Simulation summary

At the PET-MAD-S 1.6 (machine-learned potential) level, GaV₂ [I4/mmm] shows a shear modulus (VRH average) of 55.71 GPa, a Hill Young's modulus E_H of 148.8 GPa, a c11 of 185.6 GPa, a c12 of 151.1 GPa, a c13 of 119.6 GPa and a c33 of 202.9 GPa. At the HSE06 hybrid DFT level, ZrCu2Ge [Fm-3m] shows a volume per atom of 15.1 A^3/atom.